DFT results

crystal & space group & system & theory & remark & formation energy with the Fermi level at midgap [eV] \\
\hline
AlInN$_2$ & Pmc2$_1$, orthorhombic & Pr replacing In, atomic chemical potentials pinned by the products of host decomposition & r2SCAN with HSE06 band edges & - & 1.16 \\
Ba3 N2 O1 Zn1 & P4/mmm & C-on-N substitution (CN), in the growth limit that most favours this defect & r2SCAN with HSE06 band edges & - & 3.48 \\
rhombohedral germanium monotelluride & - & C-on-Te substitution (CTe), in the growth limit that most favours this defect & r2SCAN+rVV10 with HSE06 band edges & further charges may be stable & 2.93 \\
CuMg$_2$AlSe$_4$ (copper magnesium aluminum selenide) & I-42m & Si-on-Al substitution (SiAl), in the growth limit that most favours this defect & r2SCAN with HSE06 band edges & further charges may be stable & 0.86 \\
GaAlN$_2$ (gallium aluminum nitride) & Pmc2$_1$ & H interstitial defect ($\mathrm{H_{i}}$), in the growth limit that most favours this defect & r2SCAN with HSE06 band edges & - & 2.13 \\
CaAgScS$_3$ (calcium silver scandium sulfide) & P2$_1$/m & Fe-on-Sc substitution (FeSc), in the growth limit that most favours this defect & r2SCAN with HSE06 band edges & - & 0.36 \\
Cu2 Ga2 S1 Se3 & C2 & Mg-on-Ga substitution (MgGa), in the growth limit that most favours this defect & r2SCAN with HSE06 band edges & - & 0.19 \\
Rb2PtCl6 & Fm-3m & S on Cl's site, in the growth that favours it most & r2SCAN+rVV10 with HSE06 band edges & - & 2.11 \\
arsenic(III) selenide (As$_2$Se$_3$) & P-1 & As self-interstitial ($\mathrm{As_{i}}$), in the growth limit that most favours this defect & r2SCAN+rVV10 with HSE06 band edges & - & 1.56 \\
AgMgGaF$_6$ & P-31c & Pr-on-Ag substitution, defect formation energy minimized over growth conditions & r2SCAN with HSE06 band edges & further charges may be stable & 3.47 \\
Ga2 S1 Si1 & I-42d & Gd-on-Ga substitution (GdGa), in the growth limit that most favours this defect & r2SCAN with HSE06 band edges & further charges may be stable & 2.86 \\
Ag2PO3F & C2/c & F vacancy, in the growth that favours it most & r2SCAN with HSE06 band edges & - & 1.96 \\